First-principles data

With r²SCAN, we obtain for Ba₂SnTe₄ [Fd-3m] a ρ of 4.82 g/cm3, an E_coh per atom of 3.45 eV/atom and a Fermi-level density of states of 0.09 per eV per atom.
Calculations on LaMnGa [Amm2] with r²SCAN yield a ΔH_f of -0.43 eV/atom.
With r2SCAN+rVV10, we obtain for Cs4NaBr3 [Im-3m] a theoretical E_g^dir of 0.90 eV.
With r²SCAN, we obtain for SrOs₂O₇ [I4/mmm] a net magnetization of 0.00 μ_B/atom.